First-principles data

r²SCAN+rVV10 predicts that Tl2AgICl6 (C2/m) has an energy above the hull (EAH) of 93 meV/atom, an energy of cohesion of 2.46 eV per atom, a density ρ of 4.62 g cm⁻³ and a ΔEf with SOC of -0.704 eV per atom.
r²SCAN+U+rVV10 gives rubidium copper trichloride (RbCuCl3) (C2/c, #15) a Vzz(Rb) of 2.78 ×10²¹ V/m², a rubidium electric field gradient (EFG) asymmetry parameter of 0.57, a Rb quadrupolar coupling magnitude of 8.97 MHz and a highest-frequency Rb NQR line of 4.72 MHz.
DFT-r2SCAN predicts that EuMg2Si2 (I4/mmm, #139) has an interband part of Im ε(ω) at a photon energy of 3 eV of 13 and an interband part of Im ε(ω) at a photon energy of 5 eV of 8.3.
DFT-r2SCAN gives Ca2AgIn3 (Pmm2) (remark: metallic, and in good metals electrons carry most of the heat) a B/G of 1.50, a longitudinal wave speed cL of 3.87 km/s, a transverse acoustic velocity of 2.30 km/s, an average sound velocity of 2.55 km/s, a Debye temp. of 257 K and a minimum phonon thermal conductivity of 0.54 W m⁻¹ K⁻¹.
DFT-r2SCAN gives strontium tungstate (SrWO4) (Cmc21, #36) an electron effective mass m* of 1.30 m_e.
DFT-r2SCAN predicts that Sc4MgPd2Zn (R-3m, #166) has a wavelength at the reflectance minimum of 560 nm and a R_min at the reflectivity dip of 32 %.
DFT-r2SCAN gives delta-aluminium oxyhydroxide (Pmn21, #31) a mean Bader effective charge QB of Al of 2.59 e, a mean Bader effective charge QB of O of -1.61 e and a mean Bader effective charge QB of H of 0.63 e.
DFT-r2SCAN predicts that Ti6FeSb2 (P-62m, #189) has an intraband plasma frequency of 2.69 eV, a vF,rms of 2.42 ×10⁵ m/s, a λ × ρ0 of 17.0 ×10⁻¹⁶ Ω m², a minimum plasma frequency of 1.56 eV, an ωp,max of 4.11 eV and a ρλ along the most favorable axis of 7.54 ×10⁻¹⁶ Ω m².